First-principles data

Within BLYP, Ti₂AlN (space group R3m) is found to have an average DOS within approximately ±0.4 eV of the Fermi level of 0.467 states/eV per atom. Within DFT (r2SCAN), Rb₂SCl₆ (space group Fm3̄m) (uniaxially strained by +1% along [111], zero transverse strain) (remark: without LO-TO splitting) is found to have a highest Γ-point phonon frequency of 342 cm⁻¹. chalcopyrite Ga₀.₅Al₀.₅P was studied in DFT (PBEsol) (remark: without LO-TO splitting), where its highest Γ-point phonon frequency equals 439 cm⁻¹. Within hybrid DFT (HSE06), ZrAuGa₂ (space group P4/mmm) is found to have an E_f of -0.58 eV per atom. Within CAM-B3LYP, β-gallium oxide (space group C2/m) is found to have a calculated energy gap of 7.32 eV. Measurements on it find a band gap of 4.9 eV (direct). ZrIrPtAu (space group Pmmm) was studied in DFT (PBEsol), where its average DOS within approximately ±0.2 eV of the Fermi level equals 0.121 states/eV per atom, its G_VRH equals 110.3 GPa, its VRH-averaged elastic modulus E equals 286.7 GPa, its Poisson's ratio (Voigt–Reuss–Hill average) equals 0.300, its longitudinal wave velocity of the polycrystalline aggregate equals 4.720 km s⁻¹ and its v_t (polycrystal) equals 2.522 km s⁻¹. Hf₃Ru₃BP₂ (space group P6̄2m) was studied in DFT (r2SCAN), where its E_f equals -1.05 eV per atom. In2SrF4 (space group I4/mmm) was studied in hybrid DFT (HSE06), where its calculated energy gap equals 2.20 eV. Within SevenNet-0 (machine-learned potential), Ag2In2SeSTe2 (space group C2) is found to have an E_f of -0.36 eV per atom. Al7PAs4Sb2 (space group R3m) was studied in DFT (PBEsol) (remark: doubtful), where its ε_s equals 12.1. AsVO4 (space group I41/amd) was studied in DFT (LDA), where its E_f equals -1.99 eV per atom. Within optB88-vdW, RbK₂I₃ (space group P3̄m1) is found to have a m_e* of 0.32 m₀. NaPrSe₂ (space group R3̄m) was studied in DFT (r2SCAN), where its E_f equals -1.98 eV per atom. AuGeAs (space group R3m) was studied in hybrid DFT (HSE06), where its calculated smallest valence-to-conduction band gap at the same k-point equals 1.972 eV. Within DFT (LDA), Mo₄ZnGeC₂ (space group P6̄m2) is found to have an average DOS within approximately ±0.2 eV of the Fermi level of 0.475 states/eV per atom. Within PET-OMat-S (machine-learned potential), CoIn₂SnBi (space group P3m1) is found to have an elastic tensor component C44 of 17.84 GPa, a Poisson's ratio (Voigt–Reuss–Hill average) of 0.386, a longitudinal wave velocity of the polycrystalline aggregate of 2.690 km s⁻¹, a v_t (polycrystal) of 1.157 km s⁻¹ and a θ_D from elastic constants of 132.3 K. Within DFT (r2SCAN), CdSnZn₂Te₄ (space group I4̄) (+0.75% [001] uniaxial strain) is found to have a lowest Γ-point phonon frequency excluding acoustic modes (imaginary reported as negative) of 28.48 cm⁻¹. Within DFT (r2SCAN), As₂SO₆ (space group C2/c) is found to have a mass density of 3.714 g/cm^3, an avg. NN distance r_NN of 1.624 Å, a cell parameter a of 12.72 Å, a lattice angle β of the conventional cell of 115.7 degrees and an avg. NN distance at the As site (8 neighbors) of 2.534 Å. Au₂InBS₄ (space group I4̄) was studied in PET-OMat-S (machine-learned potential) (remark: without LO-TO splitting), where its highest Γ-point phonon frequency equals 576 cm⁻¹. GeAlGaO₄ (space group Cc) was studied in DFT (PBEsol), where its mean electronic dielectric constant ε_∞ equals 3.592 and its long-wavelength refractive index n_∞ averaged over polarisation directions equals 1.895. Within DFT (PBEsol), Ti₆Cu₂RuZn₃ (space group Cmmm) is found to have a calculated energy gap of 0.00 eV. Within DD-RSH-CAM, Ba₂La₄SO₇ (space group R3m) (+1.5% isotropic strain within the (0001) plane) is found to have a calculated energy gap of 5.70 eV. Within DFT (PBEsol), Nb₂Mo₂V₃CrC₄ (space group I4mm) is found to have an average DOS within approximately ±0.4 eV of the Fermi level of 0.597 states/eV per atom, a G_VRH of 160.5 GPa, a VRH-averaged elastic modulus E of 402.0 GPa, a maximum phonon frequency at Γ (simulation cell) of 711.7 cm⁻¹, a mixing energy relative to NbMoCr₂C₂ and NbMoV₂C₂ in the P4mm structure of -13.90 meV/atom and a Poisson's ratio (Voigt–Reuss–Hill average) of 0.253. PtAu₄ (space group I4/m) was studied in DFT (PBEsol), where its volume per atom equals 16.6 Å³ per atom. Within r²SCAN+SOC, ordered Hf₀.₅Zr₀.₅C (space group Pmmn) is found to have an average DOS within approximately ±0.2 eV of the Fermi level of 0.122 states/eV per atom. Within DFT (r2SCAN), Ge7STe6 (space group R-3m) is found to have a volume per atom of 25.5 Å³ per atom. Within DFT (r2SCAN), Pd₃Cu₂Ag (space group P3̄m1) is found to have a mass density of 10.76 g/cm^3, an avg. NN distance r_NN of 2.599 Å, a cell parameter a of 4.308 Å, a unit-cell parameter c of 5.325 Å, an average distance from Cu to its 8 nearest neighbors of 2.630 Å and an average distance from Ag to its 8 nearest neighbors of 2.691 Å. SrPb₂O₂Cl₂ (space group C2/m) was studied in r²SCAN+rVV10, where its volume per atom equals 23.8 Å³ per atom. RuNiCuGa (space group F4̄3m) was studied in HISS, where its bulk elastic modulus equals 210 GPa. Within GFN1-xTB (tight binding), ordered Si₀.₅Ge₀.₅ (space group R3̄m) (-1.5% isotropic strain within the (0001) plane) is found to have a volume per atom of 22.6 Å³ per atom. LaHBrI (space group R3m) was studied in rVV10, where its E_f equals -1.71 eV per atom. ZrIr₂Zn (space group P4/mmm) was studied in DFT (LDA), where its volume per atom equals 14.9 Å³ per atom.